{"compound": "V6CO2", "space_group": "P-31m", "system": "on the lattice of Ti6CO2", "method": "PBEsol+U", "density of states within about 0.2 eV of the Fermi level [states/eV per atom]": 0.876}
{"compound": "PtAg2Cu", "space_group": "Cmmm", "method": "PBEsol", "bulk modulus [GPa]": 166}